Relaxed structures from a DFT study of Zn on Al's site at the As core of the 30° Shockley partial in AlAs (F-43m)

They can include metastable forms and reference structures, such as a clean host or a free molecule. Learned potentials proposed many of the starting structures, and made any amorphous part.

The defect in the dipole's cell (Al287As288Zn, net moment 1 μB), relaxed in r2SCAN:
576
Lattice="21.4726 -19.6914 0.9582 20.3661 19.6914 -0.876 0 0 16.0645" pbc="T T T"
As 12.512 9.416 -0.375
Al 14.848 10.227 -0.256
Al 28.768 10.243 -0.313
As 17.217 6.142 -0.205
As 24.184 6.133 -0.173
Al 19.54 6.953 -0.172
Al 26.493 6.953 -0.228
As 19.514 9.41 -0.187
As 26.465 9.406 -0.234
Al 21.834 10.225 -0.182
As 14.876 12.694 -0.234
Al 17.211 13.508 -0.158
Al 24.149 13.503 -0.177
As 21.943 2.856 -0.09
Al 17.282 3.687 -0.137
Al 24.25 3.679 -0.113
As 21.835 12.681 -0.148
As 17.276 15.97 -0.072
As 24.172 15.953 -0.102
Al 15.243 0.417 0.033
Al 22.065 0.401 0.034
Al 19.613 16.806 -0.046
As 13.008 -0.46 0.113
Al 26.906 -2.866 0.231
Al 13.008 -2.92 0.274
As 29.34 -6.955 0.386
As 31.69 -3.602 0.377
Al 10.744 -6.306 0.458
Al 31.668 -6.093 0.477
As 10.778 -3.903 0.462
As 8.401 -7.012 0.594
Al 6.102 -2.877 0.704
Al 34.046 -2.837 0.817
As 6.161 -0.44 0.854
Al 3.942 0.424 0.948
As 41.272 -0.422 1.058
Al 38.978 0.414 1.115
As 34.225 -0.383 1.203
As 4.253 2.876 1.211
Al 6.625 3.666 1.316
As 6.655 6.141 1.375
Al 34.562 3.763 1.471
As 34.589 6.206 1.508
Al 8.998 6.929 1.559
Al 11.345 10.26 1.61
As 9.582 -0.595 1.736
As 11.437 2.811 1.672
As 32.249 3.029 1.65
As 13.707 6.138 1.71
Al 29.951 7.013 1.658
As 29.94 9.454 1.675
Al 13.75 3.675 1.784
Al 27.712 3.692 1.836
As 20.707 6.134 1.844
As 27.661 6.148 1.774
Al 16.035 6.953 1.789
Al 23.022 6.952 1.835
As 16.022 9.416 1.764
As 22.994 9.407 1.823
Al 18.35 10.229 1.818
Al 25.308 10.227 1.783
As 25.303 12.679 1.813
As 18.457 2.862 1.894
As 25.416 2.859 1.9
Al 20.772 3.678 1.907
As 18.366 12.69 1.852
Al 20.691 13.512 1.87
Al 23.069 16.81 1.933
As 23.255 -0.422 2.044
As 30.101 -0.428 1.969
Al 11.768 0.379 2.033
Al 25.556 0.405 2.015
As 20.744 15.971 1.954
As 16.306 -0.413 2.101
Al 18.607 0.409 2.057
As 18.763 -16.816 2.201
Al 21.085 -15.988 2.167
As 21.148 -13.527 2.245
As 21.08 -3.692 2.181
Al 16.433 -2.869 2.208
Al 23.395 -2.877 2.187
Al 32.243 0.671 2.231
Al 16.535 -12.684 2.304
Al 23.476 -12.712 2.258
As 16.534 -10.231 2.329
As 23.494 -10.248 2.283
Al 18.849 -9.419 2.284
Al 25.822 -9.434 2.328
As 18.823 -6.963 2.267
As 25.813 -6.97 2.299
Al 14.178 -6.16 2.347
Al 21.14 -6.149 2.251
As 14.136 -3.703 2.304
As 28.1 -3.689 2.277
Al 30.426 -2.849 2.322
Al 28.14 -6.152 2.37
Al 9.563 -2.976 2.374
As 30.496 -10.279 2.47
Al 11.895 -9.445 2.461
As 11.88 -7.001 2.492
As 32.84 -6.949 2.515
Al 7.242 -6.18 2.612
Al 35.184 -6.166 2.723
As 7.254 -3.739 2.668
Zn 7.498 0.432 2.738
As 35.242 -3.701 2.806
Al 37.599 -2.891 2.902
As 2.849 -0.42 2.972
Al 0.563 0.416 3.026
As 37.822 -0.434 3.105
Al 35.538 0.388 3.187
As 7.83 2.824 3.295
As 35.676 2.863 3.435
Al 33.436 7.004 3.537
Al 10.158 3.596 3.6
As 10.19 6.085 3.593
As 12.516 9.421 3.642
Al 31.126 3.837 3.68
As 31.104 6.263 3.663
Al 12.511 6.943 3.694
Al 28.779 10.252 3.698
As 14.94 2.858 3.832
As 28.879 2.868 3.834
As 17.21 6.134 3.812
As 24.191 6.137 3.841
Al 19.535 6.95 3.845
Al 26.499 6.965 3.786
As 19.515 9.409 3.828
As 26.472 9.418 3.781
Al 14.848 10.234 3.762
Al 21.836 10.229 3.834
As 14.871 12.702 3.786
Al 24.166 13.516 3.836
As 21.947 2.858 3.924
Al 17.269 3.675 3.883
Al 24.251 3.681 3.901
As 21.848 12.689 3.867
Al 17.206 13.51 3.862
As 24.222 15.974 3.912
Al 22.094 0.404 4.042
Al 28.971 0.397 3.992
As 17.261 15.971 3.954
Al 19.596 16.804 3.973
As 19.798 -0.419 4.058
As 26.683 -0.425 4.058
Al 15.074 0.409 4.074
As 22.228 -16.813 4.168
Al 17.617 -15.988 4.224
Al 24.569 -15.995 4.181
As 17.607 -3.695 4.211
As 24.575 -3.698 4.217
Al 19.912 -2.874 4.181
As 12.743 -0.426 4.182
As 17.673 -13.525 4.296
As 24.633 -13.529 4.267
Al 19.992 -12.705 4.261
Al 26.969 -12.714 4.332
As 20.004 -10.243 4.29
As 26.996 -10.244 4.349
Al 15.378 -9.424 4.349
Al 22.326 -9.429 4.288
As 15.354 -6.972 4.338
As 22.307 -6.968 4.267
Al 17.662 -6.15 4.276
Al 24.631 -6.157 4.293
Al 12.948 -2.878 4.297
Al 26.895 -2.875 4.253
As 13.071 -10.25 4.438
As 29.343 -6.95 4.402
As 31.703 -3.601 4.391
Al 29.331 -9.431 4.454
Al 10.686 -6.136 4.482
Al 31.673 -6.094 4.492
As 10.637 -3.651 4.486
As 8.394 -6.991 4.604
Al 6.176 -2.86 4.727
Al 34.078 -2.868 4.814
As 6.428 -0.42 4.815
Al 4.121 0.4 4.951
Al 32.254 0.671 4.963
As 41.215 -0.423 5.088
As 34.398 -0.439 5.211
Al 38.927 0.416 5.155
As 4.277 2.868 5.217
Al 6.634 3.681 5.26
As 6.662 6.149 5.389
Al 34.58 3.762 5.465
As 34.595 6.205 5.525
Al 9.004 6.933 5.562
Al 11.346 10.263 5.626
As 11.391 2.793 5.701
As 32.281 3.006 5.651
As 13.694 6.12 5.729
Al 29.947 7.021 5.69
As 29.938 9.461 5.695
Al 13.729 3.651 5.81
Al 27.705 3.696 5.828
As 27.657 6.152 5.788
Al 16.027 6.943 5.806
Al 23.023 6.949 5.849
As 16.019 9.407 5.778
As 22.992 9.404 5.838
Al 18.348 10.224 5.833
Al 25.306 10.219 5.799
As 25.295 12.67 5.833
As 18.462 2.862 5.906
As 25.41 2.86 5.915
Al 20.776 3.678 5.921
As 20.708 6.134 5.859
As 18.368 12.685 5.865
Al 20.693 13.51 5.881
Al 23.07 16.813 5.931
As 30.262 -0.373 5.983
Al 18.619 0.408 6.038
As 20.748 15.97 5.961
As 16.324 -0.421 6.051
As 23.238 -0.424 6.075
Al 25.532 0.405 6.051
As 18.751 -16.814 6.22
Al 21.076 -15.986 6.183
As 21.077 -3.693 6.204
Al 16.435 -2.875 6.207
Al 23.392 -2.879 6.207
As 21.144 -13.524 6.262
Al 16.539 -12.683 6.319
Al 23.471 -12.704 6.271
As 23.494 -10.241 6.299
Al 18.85 -9.419 6.303
Al 25.824 -9.427 6.346
As 18.822 -6.963 6.288
As 25.82 -6.962 6.316
Al 14.184 -6.168 6.346
Al 21.139 -6.15 6.27
As 14.14 -3.713 6.28
As 28.121 -3.671 6.29
Al 30.448 -2.814 6.329
Al 11.644 0.392 6.262
As 16.535 -10.23 6.35
Al 11.894 -9.448 6.444
As 11.882 -7.005 6.435
Al 28.149 -6.14 6.386
As 30.498 -10.276 6.485
As 32.838 -6.946 6.534
Al 7.238 -6.212 6.638
Al 9.533 -3.005 6.623
Al 35.18 -6.159 6.748
As 7.231 -3.773 6.718
As 35.227 -3.691 6.845
Al 37.583 -2.879 6.929
As 2.861 -0.412 6.92
Al 7.335 0.424 6.943
Al 0.573 0.42 7
As 37.755 -0.417 7.155
As 9.526 -0.6 7.252
Al 35.463 0.451 7.271
As 7.774 2.85 7.309
As 35.666 2.901 7.464
Al 33.429 7.01 7.55
Al 10.155 3.598 7.634
As 10.171 6.083 7.61
Al 31.115 3.762 7.673
As 31.115 6.209 7.67
Al 12.503 6.937 7.71
As 12.512 9.416 7.657
Al 28.769 10.239 7.718
As 14.964 2.859 7.844
As 28.852 2.889 7.842
As 17.216 6.142 7.828
Al 26.493 6.953 7.804
As 19.514 9.41 7.845
As 26.465 9.405 7.798
Al 14.848 10.227 7.776
As 14.876 12.694 7.798
Al 29.032 0.446 7.948
As 21.943 2.856 7.942
Al 17.281 3.686 7.895
Al 24.25 3.679 7.919
As 24.184 6.133 7.859
Al 19.539 6.952 7.86
Al 21.834 10.226 7.85
As 21.836 12.683 7.884
Al 17.211 13.508 7.874
Al 24.152 13.503 7.853
As 24.172 15.959 7.929
As 17.275 15.97 7.96
Al 19.612 16.806 7.985
As 12.988 -0.46 8.149
As 19.759 -0.416 8.08
As 26.738 -0.413 8.052
Al 15.232 0.415 8.067
Al 22.065 0.4 8.065
As 22.233 -16.811 8.176
Al 17.618 -15.982 8.247
Al 24.572 -15.99 8.178
As 17.59 -3.69 8.229
As 24.585 -3.691 8.231
Al 19.899 -2.872 8.197
As 17.675 -13.522 8.315
As 24.632 -13.526 8.276
Al 19.993 -12.703 8.278
Al 26.969 -12.717 8.345
As 20.008 -10.242 8.306
Al 22.329 -9.427 8.305
As 22.313 -6.966 8.283
Al 24.636 -6.152 8.309
Al 17.652 -6.147 8.294
Al 13.012 -2.922 8.307
Al 26.906 -2.866 8.263
As 26.996 -10.247 8.366
Al 15.367 -9.421 8.365
As 15.339 -6.966 8.357
As 29.34 -6.954 8.419
As 31.69 -3.602 8.41
As 13.051 -10.23 8.452
Al 29.33 -9.434 8.469
Al 10.744 -6.304 8.491
Al 31.669 -6.093 8.51
As 10.777 -3.895 8.493
As 8.403 -7.015 8.623
Al 6.108 -2.898 8.739
Al 34.046 -2.836 8.849
As 6.15 -0.429 8.894
Al 3.911 0.438 8.989
As 41.268 -0.421 9.091
Al 38.974 0.414 9.148
As 34.223 -0.383 9.234
As 4.237 2.884 9.241
Al 6.602 3.679 9.307
As 6.653 6.144 9.41
Al 34.561 3.763 9.503
As 34.589 6.206 9.539
Al 8.999 6.928 9.588
Al 11.345 10.258 9.642
As 11.438 2.817 9.697
As 32.249 3.029 9.682
As 13.705 6.137 9.742
Al 29.952 7.011 9.689
As 29.941 9.452 9.707
As 9.593 -0.615 9.784
Al 13.758 3.675 9.817
As 27.661 6.147 9.806
Al 16.035 6.953 9.822
As 16.021 9.415 9.797
Al 25.307 10.222 9.815
As 25.3 12.676 9.845
As 18.457 2.861 9.925
As 25.416 2.859 9.932
Al 20.773 3.678 9.939
Al 27.712 3.691 9.868
As 20.706 6.134 9.877
Al 23.022 6.951 9.867
As 22.993 9.406 9.855
Al 18.349 10.229 9.851
As 18.365 12.69 9.884
Al 20.69 13.511 9.902
As 30.1 -0.428 10.001
Al 25.556 0.405 10.047
As 20.741 15.97 9.987
Al 23.065 16.805 9.966
As 16.305 -0.415 10.13
As 23.256 -0.422 10.075
Al 11.783 0.4 10.081
Al 18.607 0.409 10.087
As 18.762 -16.816 10.234
Al 21.083 -15.987 10.198
As 21.08 -3.692 10.213
Al 16.437 -2.871 10.239
Al 23.395 -2.877 10.219
As 21.146 -13.526 10.278
Al 16.535 -12.685 10.335
Al 23.473 -12.71 10.289
As 23.493 -10.247 10.317
Al 18.849 -9.42 10.316
As 18.824 -6.963 10.298
As 25.812 -6.969 10.333
Al 21.14 -6.149 10.283
As 14.14 -3.707 10.334
As 28.099 -3.688 10.31
Al 32.242 0.671 10.264
As 16.534 -10.232 10.361
Al 25.82 -9.432 10.363
Al 14.182 -6.164 10.378
Al 28.14 -6.152 10.403
Al 9.565 -3.015 10.423
Al 30.425 -2.849 10.354
As 30.495 -10.281 10.503
Al 11.896 -9.448 10.492
As 11.882 -7.004 10.522
As 32.839 -6.951 10.548
Al 7.243 -6.204 10.643
As 7.255 -3.757 10.698
Al 35.183 -6.167 10.755
As 35.24 -3.701 10.838
Al 7.497 0.411 10.776
Al 37.597 -2.891 10.935
As 2.837 -0.423 11.008
As 37.818 -0.434 11.137
Al 0.549 0.418 11.061
Al 35.534 0.388 11.22
As 7.818 2.823 11.307
As 35.675 2.863 11.468
Al 10.188 3.584 11.644
As 10.18 6.072 11.626
Al 33.436 7.003 11.568
Al 31.126 3.837 11.712
As 31.104 6.263 11.696
Al 12.508 6.934 11.728
As 12.512 9.414 11.674
Al 28.781 10.246 11.731
As 17.21 6.133 11.845
Al 26.499 6.963 11.818
As 26.472 9.416 11.813
Al 14.846 10.23 11.794
As 14.868 12.698 11.818
As 14.943 2.856 11.865
As 28.879 2.867 11.867
Al 17.272 3.674 11.915
Al 24.252 3.681 11.933
As 24.191 6.137 11.873
Al 19.535 6.95 11.878
As 19.515 9.409 11.86
Al 21.836 10.229 11.867
As 21.848 12.689 11.899
Al 17.204 13.508 11.895
Al 24.167 13.513 11.871
As 24.22 15.974 11.944
Al 28.971 0.397 12.024
As 21.948 2.858 11.956
As 17.259 15.969 11.986
Al 19.593 16.802 12.007
As 19.8 -0.419 12.087
As 26.683 -0.425 12.09
Al 15.081 0.407 12.106
Al 22.096 0.404 12.073
As 22.224 -16.812 12.202
Al 24.561 -15.989 12.216
As 17.609 -3.696 12.244
As 24.574 -3.697 12.25
Al 19.914 -2.874 12.213
As 12.749 -0.43 12.216
Al 17.616 -15.987 12.257
As 17.672 -13.525 12.329
As 24.629 -13.526 12.301
Al 19.991 -12.704 12.294
As 20.003 -10.243 12.322
Al 22.325 -9.428 12.321
As 22.307 -6.968 12.3
Al 17.663 -6.151 12.308
Al 24.63 -6.156 12.326
Al 12.956 -2.884 12.328
Al 26.894 -2.874 12.286
Al 26.964 -12.716 12.368
As 26.995 -10.247 12.383
Al 15.378 -9.425 12.381
As 15.356 -6.974 12.37
As 29.342 -6.953 12.434
As 31.702 -3.602 12.423
As 13.072 -10.251 12.469
Al 29.33 -9.433 12.488
Al 10.691 -6.147 12.515
Al 31.673 -6.096 12.524
As 10.646 -3.662 12.525
As 8.397 -6.997 12.638
Al 6.181 -2.897 12.756
Al 34.077 -2.868 12.847
As 6.439 -0.435 12.851
Al 4.099 0.405 12.981
Al 32.254 0.671 12.994
As 41.206 -0.424 13.121
As 34.397 -0.44 13.245
Al 38.92 0.417 13.187
As 4.27 2.865 13.25
Al 6.624 3.664 13.324
As 6.664 6.135 13.416
Al 34.579 3.763 13.498
As 34.594 6.206 13.558
Al 9.004 6.926 13.602
As 11.396 2.786 13.741
As 32.281 3.006 13.684
Al 29.947 7.02 13.723
As 29.938 9.46 13.73
Al 11.345 10.259 13.659
Al 13.735 3.65 13.844
As 13.693 6.118 13.763
As 27.657 6.152 13.82
Al 16.026 6.943 13.838
As 16.018 9.407 13.811
Al 25.306 10.219 13.832
As 18.463 2.862 13.939
As 25.41 2.86 13.947
Al 27.705 3.696 13.86
As 20.708 6.134 13.891
Al 23.023 6.949 13.881
As 22.992 9.404 13.87
Al 18.347 10.223 13.866
As 18.367 12.684 13.897
As 25.296 12.669 13.867
Al 20.692 13.509 13.915
As 30.262 -0.373 14.015
Al 20.777 3.678 13.953
As 20.746 15.969 13.992
Al 23.069 16.811 13.97
As 16.332 -0.421 14.081
As 23.237 -0.424 14.107
Al 18.624 0.409 14.069
Al 25.532 0.405 14.084
Al 21.074 -15.985 14.22
As 21.077 -3.693 14.237
Al 16.437 -2.876 14.239
Al 23.391 -2.878 14.239
As 18.749 -16.814 14.253
As 21.142 -13.524 14.295
Al 23.469 -12.704 14.308
As 23.493 -10.241 14.332
Al 18.849 -9.419 14.336
As 18.822 -6.962 14.321
As 25.819 -6.962 14.348
Al 21.138 -6.15 14.303
As 14.142 -3.715 14.313
As 28.12 -3.671 14.323
Al 11.652 0.381 14.3
Al 16.538 -12.683 14.353
As 16.534 -10.23 14.383
Al 25.823 -9.428 14.379
Al 14.185 -6.169 14.378
Al 28.149 -6.14 14.418
Al 30.448 -2.814 14.361
As 30.496 -10.283 14.517
Al 11.895 -9.453 14.476
As 11.885 -7.011 14.469
As 32.837 -6.949 14.566
Al 7.239 -6.214 14.671
Al 9.539 -3.008 14.66
Al 35.179 -6.161 14.78
As 7.235 -3.776 14.753
As 35.226 -3.693 14.877
As 2.859 -0.416 14.949
Al 37.582 -2.88 14.961
Al 0.571 0.419 15.027
Al 7.362 0.417 15.012
As 37.754 -0.418 15.188
As 9.551 -0.611 15.281
Al 35.463 0.451 15.304
As 7.78 2.846 15.352
As 35.665 2.901 15.496
As 10.172 6.081 15.646
Al 33.429 7.011 15.583
Al 10.161 3.594 15.68
Al 31.115 3.762 15.706
As 31.115 6.209 15.703
Al 12.502 6.936 15.745
As 14.966 2.86 15.879
As 28.852 2.889 15.875
Al 29.032 0.446 15.98
As 19.759 -0.416 16.113
As 26.738 -0.413 16.085
As 22.235 -16.812 16.209
Al 24.577 -15.995 16.229
Al 19.899 -2.871 16.23
Al 17.617 -15.982 16.28
As 17.674 -13.522 16.348
As 24.634 -13.53 16.308
Al 19.993 -12.703 16.313
As 20.007 -10.242 16.339
Al 22.329 -9.427 16.338
As 22.313 -6.966 16.316
Al 24.636 -6.152 16.341
Al 17.651 -6.146 16.327
As 17.589 -3.689 16.263
As 24.584 -3.691 16.263
Al 26.971 -12.724 16.38
As 26.996 -10.252 16.395
Al 15.366 -9.42 16.399
As 15.338 -6.965 16.391
As 13.05 -10.229 16.487
Al 29.33 -9.435 16.502
